Computed values

According to r2SCAN+SOC, Sc<sub>3</sub>YSi<sub>6</sub>Ge<sub>6</sub> (space group Cm, monoclinic) has a density of states N(E) averaged over approximately E<sub>F</sub> ± 0.4 eV of 0.332 states/eV per atom.

At the PBEsol level, MnCo4 (space group P-1) shows a density of states N(E) averaged over approximately E<sub>F</sub> ± 0.4 eV of 1.427 states/eV per atom, a spin polarization around the Fermi energy of -32.68 % and a largest local magnetic moment (spin contribution) of 2.499 μB.

According to r2SCAN+SOC, Nb<sub>3</sub>B<sub>4</sub> (space group C2/m, monoclinic) has a density of states N(E) averaged over approximately E<sub>F</sub> ± 0.4 eV of 0.287 states/eV per atom.

According to MS-B86bl, Co<sub>7</sub>Hf<sub>4</sub>Ge<sub>6</sub> (space group Im-3m, cubic) has a density of states N(E) averaged over approximately E<sub>F</sub> ± 0.4 eV of 0.513 states/eV per atom.

According to HSE03, Cu substituting for Au in BaCa2Au2 (space group I4/mmm) (1 in 10) has a density of states N(E) averaged over approximately E<sub>F</sub> ± 0.4 eV of 0.620 states/eV per atom.

At the HSE06 level, Cu<sub>2</sub>AgNi (space group I4/mmm, tetragonal) shows a density of states N(E) averaged over approximately E<sub>F</sub> ± 0.4 eV of 0.271 states/eV per atom.

At the BEEF-vdW level, a neutral Ar interstitial defect in InMgCa (space group P31m, trigonal) (periodic cell with 27 atoms) shows a density of states N(E) averaged over approximately E<sub>F</sub> ± 0.4 eV of 0.510 states/eV per atom.

According to r2SCAN+SOC, a neutral Mo vacancy (next to 6 Se) in a sheet of NbMo2Se4Te2 (27-atom cell) has a density of states N(E) averaged over approximately E<sub>F</sub> ± 0.4 eV of 0.476 states/eV per atom.

At the r2SCAN+SOC level, Ga substituting for Si (site 3 of 3) in Ge3Si3C4 (space group C2) (1 in 15) shows a density of states N(E) averaged over approximately E<sub>F</sub> ± 0.4 eV of 0.119 states/eV per atom.

At the WC level, GaAlLiSc<sub>2</sub> (space group Pmc2<sub>1</sub>, orthorhombic) shows a density of states N(E) averaged over approximately E<sub>F</sub> ± 0.4 eV of 0.761 states/eV per atom.

According to BEEF-vdW, a neutral Cu vacancy (site 2 of 3) in CaAg2Cu9 (space group C2/m) (36-atom cell) has a density of states N(E) averaged over approximately E<sub>F</sub> ± 0.4 eV of 0.316 states/eV per atom.

At the LDA level, AgLaCaSi<sub>3</sub> (space group Fmmm, orthorhombic) shows a density of states N(E) averaged over approximately E<sub>F</sub> ± 0.4 eV of 0.339 states/eV per atom.